{"compound": "BaMg16Zn15Te32", "space_group": "F222", "method": "HSEsol", "average volume per atom [Å3/atom]": 31.1}